We ran hybrid DFT (HSE06) on MgY$_3$O (Pm$\bar{3}$m, No. 221) and found that its energy of formation is -1.3 eV/atom.
We ran DFT (r2SCAN) on HfPt$_5$Al$_4$ (P4/mmm, No. 123) and found that its energy of formation is -1.0 eV/atom.
When Zr$_2$PtS$_4$Se$_2$ (P3m1, No. 156) is calculated with r2SCAN+D3(BJ), the energy of formation is -1.4 eV/atom.
We ran hybrid DFT (HSE06) on YAlSi$_2$ (P$\bar{3}$m1, No. 164) (remark: doubtful: it includes the strain energy of another functional's geometry) and found that its energy of formation is -0.5 eV/atom.
We ran DFT (PBEsol) on In$_5$GaP$_5$As (P3m1, No. 156) and found that its energy of formation is -0.2 eV/atom.
When Sc3O4Br (P4/mmm) is calculated with optB86b-vdW, the energy of formation is -3.3 eV/atom.
When HHgOF (Pnma, No. 62) is calculated with TPSS (remark: doubtful: it includes the strain energy of another functional's geometry), the energy of formation is -0.9 eV/atom.
When B$_3$Al$_2$N$_3$P$_2$ (R3m, No. 160) is calculated with r2SCAN+SOC, the energy of formation is -0.4 eV/atom.